optB88-vdW//rev-vdW-DF2 predicts that the Rh(111) surface with adsorbed single Rh atoms (1.01 nm² cell) (remark: not checked against measurements; lies above a mixture of thinner and denser layers in rev-vdW-DF2) has a ΔEf per adsorbate at 4.0 nm^-2 vs. Rh(s), mean of 0.89 eV, a ΔEf per adsorbate at 6.0 nm^-2 vs. Rh(s), mean of 0.71 eV, a ΔEf per adsorbate at 7.9 nm^-2 vs. Rh(s), mean of 0.49 eV, a ΔEf per adsorbate at 9.9 nm^-2 vs. Rh(s), mean of 0.40 eV, a ΔEf per adsorbate at 11.9 nm^-2 vs. Rh(s), mean of 0.25 eV and a ΔEf per adsorbate at 13.9 nm^-2 vs. Rh(s), mean of 0.14 eV.
rev-vdW-DF2 gives an adlayer of RuCp on Al-terminated RuAl(100) (1.07 nm² cell) (remark: not checked against measurements) a mean formation energy per adsorbate at 0.9 per nm², against Ru(s), CH₄(g) and H₂(g) of 4.78 eV, a mean formation energy per adsorbate at 1.9 per nm², against Ru(s), CH₄(g) and H₂(g) of 4.72 eV, a mean formation energy per adsorbate at 2.8 per nm², against Ru(s), CH₄(g) and H₂(g) of 4.71 eV and a mean formation energy per adsorbate at 3.7 per nm², against Ru(s), CH₄(g) and H₂(g) of 5.03 eV.
r2SCAN+rVV10//rev-vdW-DF2 gives an adlayer of acac on Ni-terminated δ-Ni2Si(100) (axes b < a < c) (1.57 nm² cell, acac: acetylacetonate) (remark: not checked against measurements) an adlayer formation energy per adsorbate at 0.6 nm⁻², from CH₄(g), H₂O(g) and H₂(g) of 4.46 eV, an adlayer formation energy per adsorbate at 1.3 nm⁻², from CH₄(g), H₂O(g) and H₂(g) of 4.44 eV, an adlayer formation energy per adsorbate at 1.9 nm⁻², from CH₄(g), H₂O(g) and H₂(g) of 4.41 eV, an adlayer formation energy per adsorbate at 3.2 nm⁻², from CH₄(g), H₂O(g) and H₂(g) of 4.80 eV, an adlayer formation energy per adsorbate at 3.8 nm⁻², from CH₄(g), H₂O(g) and H₂(g) of 4.91 eV and an adlayer formation energy per adsorbate at 4.5 nm⁻², from CH₄(g), H₂O(g) and H₂(g) of 5.30 eV.
optB88-vdW//rev-vdW-DF2 gives H adatom layer on CoSi₂(110) terminated by both Co and Si atoms (1.21 nm² cell) (remark: not checked against measurements; lies above a mixture of thinner and denser layers in rev-vdW-DF2) an average formation energy per adsorbate at a coverage of 2.5 nm⁻², relative to gas-phase H₂ of -0.24 eV.
optB88-vdW//rev-vdW-DF2 predicts that Si-terminated Mo₃Si(110) with an adlayer of NH₂ (1.35 nm² cell) (remark: not checked against measurements) has an adlayer formation energy per adsorbate at 0.7/nm², with gaseous NH₃ and H₂ as reference states of -0.88 eV, an adlayer formation energy per adsorbate at 3.0/nm², with gaseous NH₃ and H₂ as reference states of -0.86 eV, an adlayer formation energy per adsorbate at 4.4/nm², with gaseous NH₃ and H₂ as reference states of -0.79 eV, an adlayer formation energy per adsorbate at 5.9/nm², with gaseous NH₃ and H₂ as reference states of -0.74 eV, an adlayer formation energy per adsorbate at 8.9/nm², with gaseous NH₃ and H₂ as reference states of -0.60 eV and an adlayer formation energy per adsorbate at 10.3/nm², with gaseous NH₃ and H₂ as reference states of -0.51 eV.
optB88-vdW//rev-vdW-DF2 gives OH adsorbed on Al-terminated θ-CuAl₂(001) (1.46 nm² cell) (remark: not checked against measurements; the surface itself rearranges) an adlayer formation energy per adsorbate at 10.9/nm², with gaseous H₂O and H₂ as reference states of -1.73 eV.
optB88-vdW//rev-vdW-DF2 predicts that Al(CH₃) on Ru(101̄1) (0.93 nm² cell) (remark: not checked against measurements) has a mean formation energy per adsorbate at 1.1 per nm², against Al(s), CH₄(g) and H₂(g) of -1.58 eV, a mean formation energy per adsorbate at 2.2 per nm², against Al(s), CH₄(g) and H₂(g) of -1.60 eV, a mean formation energy per adsorbate at 5.4 per nm², against Al(s), CH₄(g) and H₂(g) of -1.60 eV, a mean formation energy per adsorbate at 6.5 per nm², against Al(s), CH₄(g) and H₂(g) of -1.57 eV, a mean formation energy per adsorbate at 7.6 per nm², against Al(s), CH₄(g) and H₂(g) of -1.50 eV and a mean formation energy per adsorbate at 8.6 per nm², against Al(s), CH₄(g) and H₂(g) of -1.43 eV.
r2SCAN+rVV10//rev-vdW-DF2 predicts that a layer of adsorbed CH₃O on N-terminated ε-TaN(101̄1) (1.12 nm² cell) (remark: not checked against measurements) has an adlayer formation energy per adsorbate at 0.9 nm⁻², from CH₄(g), H₂O(g) and H₂(g) of -1.23 eV, an adlayer formation energy per adsorbate at 1.8 nm⁻², from CH₄(g), H₂O(g) and H₂(g) of -1.22 eV, an adlayer formation energy per adsorbate at 3.6 nm⁻², from CH₄(g), H₂O(g) and H₂(g) of -1.20 eV, an adlayer formation energy per adsorbate at 5.4 nm⁻², from CH₄(g), H₂O(g) and H₂(g) of -1.04 eV, an adlayer formation energy per adsorbate at 6.3 nm⁻², from CH₄(g), H₂O(g) and H₂(g) of -0.95 eV and an adlayer formation energy per adsorbate at 7.1 nm⁻², from CH₄(g), H₂O(g) and H₂(g) of -0.86 eV.
rev-vdW-DF2 predicts that C adatom layer on CoSi(100) terminated by both Co and Si atoms (1.17 nm² cell) (remark: not checked against measurements; the surface itself rearranges; may be far too high, as forms that rebuild the surface were set aside) has an adlayer formation energy per adsorbate at 10.2/nm², with gaseous CH₄ and H₂ as reference states of 2.64 eV.
RPBE//rev-vdW-DF2 gives an adlayer of MeCp on Si-terminated PtSi(011) (axes b < a < c) (1.58 nm² cell) (remark: not checked against measurements) an adlayer formation energy per adsorbate at 0.6/nm², with gaseous CH₄ and H₂ as reference states of 6.80 eV, an adlayer formation energy per adsorbate at 1.3/nm², with gaseous CH₄ and H₂ as reference states of 6.85 eV, an adlayer formation energy per adsorbate at 1.9/nm², with gaseous CH₄ and H₂ as reference states of 6.90 eV, an adlayer formation energy per adsorbate at 2.5/nm², with gaseous CH₄ and H₂ as reference states of 6.96 eV, an adlayer formation energy per adsorbate at 3.2/nm², with gaseous CH₄ and H₂ as reference states of 7.12 eV and an adlayer formation energy per adsorbate at 5.1/nm², with gaseous CH₄ and H₂ as reference states of 7.64 eV.
r2SCAN+rVV10//rev-vdW-DF2 gives N(CH₃)₂ on Mo(321) (1.11 nm² cell) an adlayer formation energy per adsorbate at 6.3 nm⁻², from CH₄(g), NH₃(g) and H₂(g) of 1.08 eV.
optB88-vdW//rev-vdW-DF2 predicts that Si-terminated Mo₅Si₃(110) with an adlayer of CHC (1.01 nm² cell) (remark: not checked against measurements; the surface itself rearranges; at best metastable in rev-vdW-DF2; a forced packing, past saturation) has an adlayer formation energy per adsorbate at 12.9/nm², with gaseous CH₄ and H₂ as reference states of 4.02 eV.